When Sn5CaTe6 [No. 12] is calculated with r2SCAN+rVV10, the root-mean-square displacement of Ca along one axis at 0 K is 0.056 angstrom, the root-mean-square displacement of Sn along one axis at 0 K is 0.049 angstrom and the root-mean-square displacement of Te along one axis at 0 K is 0.042 angstrom.
When CaAuAs [P63/mmc] is calculated with DFT (r2SCAN), the magnitude of the Au quadrupole coupling constant is 554 MHz and the highest Au NQR frequency is 277 MHz.
We ran r2SCAN+U on FeK6F12 [No. 148] and found that its valence-band hole effective mass within the ab plane is 42 m₀.
We ran hybrid DFT (HSE06) on a V_Y center in double perovskite YBa2SbO6 [No. 225] and found that its (3+/2+) CTL above the VBM is 0.41 eV and its (2+/0) CTL above the VBM is 0.98 eV.
We ran r2SCAN with HSE06 band edges on an O_i center in HfMg2O4 [No. 12] (remark: further charges may be stable) and found that its ZPL of the conduction-band-to-defect transition (initial charge state 0) is 3.09 eV.
When RuSb2O6 [P42/mnm] is calculated with DFT (r2SCAN), the spin-wave stiffness is 274 meV Å² and the magnetic exchange stiffness (Aex) is 0.21 pJ/m.
When FeNaIO6 [No. 149] is calculated with DFT (r2SCAN), the magnetization is 0.21 T.
When a V_O center in Nb4SrO11 [No. 182] (site 12i at 0.06 0.44 0.65) is calculated with r2SCAN with HSE06 band edges (remark: further charges may be stable), the (2+/+) CTL below the CBM is 0.30 eV.